Calculated properties

formula & symmetry & case & theory & result \\
\hline
K7Zn4InSe8 & Pm & - & r2SCAN & calculated band gap 2.12 eV \\
F30 H24 Mg9 N6 Rb3 Ru1 Tl1 & P1 & - & HSE06 & magnetic moment per atom 0.00 μB per atom \\
monoclinic WTaB$_2$(21$\bar{1}$) surface & C2/m, no. 12 & - & r2SCAN & molecular N$_2$ adsorption energy (DFT, r2SCAN) -0.80 eV \\
triclinic Te$_{24}$O$_{49}$ & P1, no. 1 & - & HSE06 & calculated smallest direct band-gap energy E$_g$,dir 4.03 eV \\
cubic MgLa$_2$Ca$_2$C$_9$ & Pn$\bar{3}$m, no. 224 & - & HSE06 & calculated smallest direct band-gap energy E$_g$,dir 1.43 eV \\
tetragonal zinc indium telluride (ZnIn$_2$Te$_4$) & I$\bar{4}$, no. 82 & - & r2SCAN+rVV10 & ΔH$_f$ -0.47 eV/atom \\
rhombohedral MoSc$_6$O$_{12}$(0001) surface & R$\bar{3}$, no. 148 & - & r2SCAN & specific surface energy 0.83 J/m² \\
trigonal Mo$_2$Be$_2$Mg$_2$CaN$_6$ & P$\bar{3}$m1, no. 164 & - & r2SCAN & magnetic moment per atom 0.00 μB per atom \\
Ba8Zr3TiSe2S14 & Cmmm & (010) surface, against: TiO2 & r2SCAN+rVV10 & E$_{vac}$ − E$_{VBM}$ (semilocal DFT) 4.58 eV; semi-local DFT electron affinity (EA) 4.04 eV \\
trigonal V$_2$CaRb$_4$Cs$_2$O$_8$Te & P$\bar{3}$m1, no. 164 & - & r2SCAN & mean atomic volume 27.4 A^3/atom \\
orthorhombic ZnLaCsTe$_3$ & Cmcm, no. 63 & - & DD-RSH-CAM with spin-orbit coupling & calculated excess of the smallest direct bandgap over the fundamental bandgap at the DD-RSH-CAM level 0.04 eV \\
monoclinic AlAu$_3$Pt$_5$ & C2/m, no. 12 & - & r2SCAN & mean atomic volume 15.8 A^3/atom \\